1. hydroxylated m-ZrO2(-111) surface (4.5 bridging OH/nm²), reaction HfCl4 → HfCl3* + Cl*, 1.33 nm² periodic slab model: optB88-vdW//r2SCAN+rVV10 (remark: r2SCAN+rVV10 missed its lab check on barriers; an unconfirmed saddle; the saddle may be that of another motion) transition-state level, with the zero of energy at the separated reactants -1.86 eV
2. previously adsorbate-free (10-10) face of GaN loaded with 9.1 HCl per square nanometer, reaction HCl(g) → HCl(surface, split or whole), in-plane supercell area: 0.99 nm2: RPBE//r2SCAN+rVV10 (remark: not checked against measurements; a rebuilt layer, which a real surface needn't reach) ΔEr averaged over coverage from 0 to this value -1.58 eV, average reaction energy from 6.1 per nm² to this coverage -0.22 eV
3. monoclinic HfO2 (P21/c) missing 4.69% of its O atoms, with the resulting vacancies uncompensated, relaxed lattice, Hf32O61 simulation cell: DFT (r2SCAN) (remark: not checked against measurements) energy relative to the polar orthorhombic Pca2_1 phase -49.8 meV per formula unit
4. monoclinic HfO2 (P21/c), In on Hf's site next to N on O's site, charge +3, at a 3-fold site of O, C1 symmetry, local vibrational mode: the 2nd highest of 2, an asymmetric O-N-O stretch: PBEsol at r2SCAN's lattice (remark: its lab check passed, but had no case like this) wave number within the harmonic approximation 923 cm⁻¹